| crystal | symmetry | case | functional | remark | result |
|---|---|---|---|---|---|
| ZrPtGa2 | Pnma, No. 62 | - | SOGGA11 | - | near-Fermi-level density of states (DOS, window half-width ≈ 0.4 eV) 0.253 states/eV per atom |
| TaIr7 | Fm-3m | neutral H interstitial, 32-atom cell, Ir-rich | HSE | doubtful: it includes the strain energy of another functional's geometry | energy of formation 0.7 eV |
| Ca2Pd3AuGa4 | P-4m2 | neutral Au-on-Ca antisite, 30-atom cell, from the pure elements | r²SCAN | - | energy of formation 2.6 eV |
| V3Co7(100) slab | C2/m, No. 12 | 18.6 Å thick | r²SCAN+rVV10 | doubtful: the cells may be in different spin or electronic states, so their differences needn't come from the stated change | surface energy 3.3 J/m² |
| Zr5P2S4 | R-3m | C substituting for P, 1 in 6 | r²SCAN+D3(BJ) | - | substitutional energy 1.2 eV |
| LaYNiCu | Amm2, No. 38 | neutral Ni-on-Cu antisite (NiCu), supercell size: 24 atoms, reference: pure elements | HSE | doubtful: it includes the strain energy of another functional's geometry | energy of formation -0.4 eV |
| Zr5Ru | P4/mmm, No. 123 | - | r²SCAN | - | unit-cell parameter a 3.262 Å; lattice constant c 11.98 Å |
| ordered Mg0.5Hg0.5Se(010) slab | Cm, No. 8 | 4.3 Å thick | HSE | - | average nearest-neighbor distance 2.526 Å; vertical distance between the film's topmost and bottommost nuclei 2.705 Å; closest atom–atom distance 2.492 Å |